First-principles data

At the r²SCAN+D3(BJ) level, Sr2CaMgO4 (No. 119) (remark: doubtful: the cell and its end members may not have kept one structure) shows a mixing enthalpy with respect to I41/amd SrCaO2 and I41/amd SrMgO2 of 26.53 meV/atom.